## single Co adatom on Cu(100) with Sn in a quarter of its top layer
GGA-PBEsol results
remark: not checked against measurements; the adatom is metastable, as it's lower once it enters or rearranges the surface; the added element's arrangement is assumed
adatom migration barrier for hopping in the most favourable direction: 0.645 eV
activation energy for adatom exchange with a surface atom: 0.287 eV